Calculated properties

Rb2NaAlSb2 [Ibam]; r²SCAN+rVV10; average volume per atom 34.0 Å³ per atom
rock salt lead selenide; HSE06 hybrid DFT; calculated energy band gap 0.72 eV; vs experiment: band gap 0.28 eV (cubic)
ordered K0.5Na0.5ScO2 [R-3m, No. 166]; DFT (PBEsol); magnetic moment 0.00 Bohr magnetons per atom
La6UO12 [R-3, No. 148]; r2SCAN meta-GGA; off-diagonal share of κ_lat at room temperature with the r2SCAN meta-GGA 9 %; mode-averaged phonon linewidth normalized by frequency at room temperature with the r2SCAN meta-GGA 2.4 %; largest principal value of the r2SCAN BTE lattice thermal conductivity tensor at room temperature 5.00 W/m·K; thermal-conductivity-weighted median phonon mean free path at room temperature from r2SCAN BTE calculations 45.7 nm; average LTC at room temperature excluding isotope scattering, from r2SCAN Boltzmann transport calculations 4.42 W/m·K; four-phonon contribution to the total scattering rate of heat-carrying phonons at room temperature (BTE, r2SCAN) 5 %
cotunnite-type barium bromide chloride; r2SCAN meta-GGA; lowest direct bandgap of the r²SCAN bands used as model input 4.96 eV
PbTe [P63/mmc]; r²SCAN+rVV10; formation energy per atom -0.48 eV per atom; vs experiment: PbTe (Fm-3m): formation enthalpy -70.3 kJ/mol
LaNiAs [P6_3/mmc, No. 194]; DFT (PBEsol); average volume per atom 19.9 Å³ per atom
K2AgP [Cmcm, No. 63]; r²SCAN+rVV10; orientation-averaged dn/dp 20.77 10⁻³ per GPa; maximum stress-optic constant C 71.5 per TPa; max. AOFM for longitudinal acoustic waves 144.41 10⁻¹⁵ s³/kg; largest Brillouin scattering figure of merit n⁷p²/ρv 705 10⁻⁹ m² s/kg
KLuZnSe3 [Cmcm, No. 63]; a calculation of effective masses (r²SCAN on HSE06's structure, without spin-orbit coupling); effective hole mass m_h* along the direction of smallest mass 0.27 m0; highest hole effective mass in any crystal direction 4.61 m0; splitting between the top two valence bands at the VBM 0.12 eV; smallest vertical gap to the next band up among states near the conduction band edge 0.39 eV; minimum energy spacing between the highest and second-highest valence bands near the band edge 0.01 eV; direction-averaged effective mass of electrons or holes, whichever is heavier (r2SCAN) 0.66 m0
Li2Tm3PS4 [P3m1, No. 156]; r2SCAN meta-GGA; largest principal value of the r2SCAN BTE lattice thermal conductivity tensor at room temperature 4.72 W/m·K; thermal-conductivity-weighted median phonon mean free path at room temperature from r2SCAN BTE calculations 18.4 nm; average LTC at room temperature excluding isotope scattering, from r2SCAN Boltzmann transport calculations 3.40 W/m·K; four-phonon contribution to the total scattering rate of heat-carrying phonons at room temperature (BTE, r2SCAN) 12 %
Sr2InGe [Amm2]; r²SCAN+rVV10; calculated density 4.71 g/cm³; ΔE vs. competing phases 9 meV atom⁻¹; cohesive energy per atom 3.31 eV per atom; density of states at the Fermi level 0.28 per eV per atom
SiPBr [Pmn2_1, No. 31]; r²SCAN+D4; calculated density 3.11 g/cm³; ΔE vs. competing phases 42 meV atom⁻¹
KNa3H4 [Pm-3m]; HSE06+D3; calculated lowest direct bandgap 4.60 eV; calculated density 1.54 g/cm³; ΔE vs. competing phases 60 meV atom⁻¹
TiGeTe4 [Cmc21]; r²SCAN+rVV10; highest hole effective mass in any crystal direction 0.84 m0; splitting between the top two valence bands at the VBM 0.17 eV; smallest vertical gap to the next band up among states near the conduction band edge 0.00 eV; minimum energy spacing between the highest and second-highest valence bands near the band edge 0.08 eV; splitting between the spin-up and spin-down conduction band minima 0.00 eV; splitting between the spin-up and spin-down valence band maxima 0.00 eV
InSbS2 [Pc, No. 7]; r2SCAN meta-GGA; calculated lowest direct bandgap 0.72 eV
SrY2Se4 [P2/m, No. 10]; r²SCAN+rVV10; calculated energy band gap 1.59 eV